First-principles data

B3LYP-D4/C-PCM with 12 explicit outer waters gives Y(NH$_3$)(OH)(H$_2$O)$_6$²⁺ (aq) (singlet complex with a dodecahedral structure) an average Y–NH3 bond length of 2.511 Å, an Y–O(H) bond length (avg.) of 2.269 Å, a mean Y–O(H2O) bond length of 2.447 Å, a number of hydrogen bonds donated to outer-sphere water molecules of 11 and a number of solute–outer water hydrogen bonds with the solute as acceptor of 5.